## fluorinated monoclinic HfO2(001), with 7.6 bridging F per nm², surface Hf atom (bonded to 4 O and 2 F, and to O of the adsorbate; 0.9 Å below the adsorbate-free surface's top heavy atom) beside intact adsorbed hexafluoroacetylacetone (enol), coverage 0.95 per nm²
PBEsol ΔSCF on r2SCAN+rVV10 geometries results
remark: its lab check passed, but had no case like this; one of several forms of this termination; the surface is metastable, as it has a lower form; at best metastable, as a reacted form is lower; less sure for a transition metal in a compound
Hf 4f7/2 core-level shift with respect to the substrate line: -0.08 eV